Computed values

TiWSe2Te2 (P3m1), on the lattice of NbWSe2Te2
functional: r2SCAN+rVV10
average nearest-neighbor distance: 2.612 Å
⟨d_NN⟩ (Ti site, 6-fold coordination): 2.649 Å

ZrTiTa2Mo6 (Amm2), -1.5% biaxial strain in the (001) plane, other dimensions held
functional: r²SCAN
average nearest-neighbor distance: 2.707 Å
d_min(Mo–first shell): 2.643 Å
largest Mo–ligand distance in the first coordination shell: 3.250 Å

YTi₂TaO₈ (I-4m2), lattice fixed to that of LaTi₂TaO₈
functional: r²SCAN
average nearest-neighbor distance: 1.890 Å
⟨d_NN⟩ (Y site, 8-fold coordination): 2.408 Å

Cd₄MgS₄Se (R3m), (11-20) biaxial strain, ε_∥ = +2.4%, ε_⊥ = 0
functional: r²SCAN
average nearest-neighbor distance: 2.568 Å
d_min(Cd–first shell): 2.583 Å
largest Cd–ligand distance in the first coordination shell: 2.699 Å

γ-Si₃N₄, +3.6% [001]/[110] shear strain
functional: r²SCAN
average nearest-neighbor distance: 1.799 Å
d_min(N–first shell): 1.750 Å
largest N–ligand distance in the first coordination shell: 1.881 Å

Pt₇Ni₂ (P-31m), (11-20) biaxial strain, ε_∥ = +2.4%, ε_⊥ = 0
functional: r²SCAN
average nearest-neighbor distance: 2.705 Å
d_min(Ni–first shell): 2.697 Å
largest Ni–ligand distance in the first coordination shell: 2.823 Å

GaVO₄ (Cmcm), lattice fixed to that of AlVO₄
functional: r²SCAN
average nearest-neighbor distance: 1.738 Å
⟨d_NN⟩ (Ga site, 6-fold coordination): 1.953 Å

Hg₃SSe₂ (P3m1), lattice fixed to that of Cd₃SSe₂
functional: r²SCAN
average nearest-neighbor distance: 2.608 Å
⟨d_NN⟩ (Hg site, 4-fold coordination): 2.621 Å